Calculated properties

At the rev-vdW-DF2 level, a 5-atom Pt cluster on monolayer MoSe2 (lowest form found, unreacted with the surface) (remark: the same calculation in r2SCAN+rVV10 missed its lab check) shows a cluster binding energy per atom vs. separated adatoms on the surface (positive = bound) of 0.93 eV, a detachment energy of one atom to an isolated adatom of 1.21 eV, an E/atom above the bulk metal of 2.04 eV and an E_frag (3 + 2 atoms, fragments adsorbed) of 2.63 eV.
At the HSE06+D3(BJ)//r²SCAN+rVV10 level, a 6-atom Co cluster on bare monoclinic ZrO2(-111) (lowest form found, unreacted with the surface) (remark: the same calculation in r2SCAN+rVV10 missed its lab check; rests on an intact structure that is metastable against reacting with the surface) shows a cluster binding energy per atom vs. separated adatoms on the surface (positive = bound) of 0.97 eV.
At the GGA-PBEsol level, supported W_2 cluster on bare β-phase Si3N4(0001) (most stable structure located, not reacted with the substrate) (remark: the same calculation in r2SCAN+rVV10 missed its lab check; an atom lies within the surface; the intact adatom is only metastable; rests on an intact structure that is metastable against reacting with the surface; the surface is metastable, as it has a lower form) shows a cluster binding energy per atom vs. separated adatoms on the surface (positive = bound) of 0.28 eV and a detachment energy of one atom to an isolated adatom of 0.56 eV.
At the r²SCAN+rVV10 level, Ti2/4H-SiC(0001):H (one H on each top-layer Si) (most stable structure found, including reactions with the surface) (remark: this method missed its lab check; it reacts with the surface, and a lower structure may well be missing) shows a cluster binding energy per atom vs. separated adatoms on the surface (positive = bound) of 0.98 eV.
At the r²SCAN+rVV10 level, Mg_3 cluster on 1L-MoTe2 (most stable structure located, not reacted with the substrate) (remark: this method missed its lab check) shows a cluster binding energy per atom vs. separated adatoms on the surface (positive = bound) of 0.37 eV, a detachment energy of one atom to an isolated adatom of 0.73 eV, an E/atom above the bulk metal of 1.10 eV and an energy released per atom on forming the adsorbed cluster from free gas-phase atoms (positive if exothermic) of 0.72 eV.
According to GGA-PBEsol, Fe_3 cluster on the clean RuO2(110) surface (most stable structure located, not reacted with the substrate) (remark: the same calculation in r2SCAN+rVV10 missed its lab check; rests on an intact structure that is metastable against reacting with the surface; the slab's magnetism may be an artefact) has a cluster binding energy per atom vs. separated adatoms on the surface (positive = bound) of 0.40 eV, a detachment energy of one atom to an isolated adatom of 0.72 eV, an E/atom above the bulk metal of 0.96 eV and an energy released per atom on forming the adsorbed cluster from free gas-phase atoms (positive if exothermic) of 4.70 eV.
At the rev-vdW-DF2 level, a 3-atom Mg cluster on hydroxylated α-Al2O3(0001), with 15.3 bridging OH per nm² (lowest form found, unreacted with the surface) (remark: the same calculation in r2SCAN+rVV10 missed its lab check; may include a change of the surface itself) shows a cluster binding energy per atom vs. separated adatoms on the surface (positive = bound) of 0.17 eV, a detachment energy of one atom to an isolated adatom of 0.60 eV, an E/atom above the bulk metal of 0.79 eV and an energy released per atom on forming the adsorbed cluster from free gas-phase atoms (positive if exothermic) of 0.58 eV.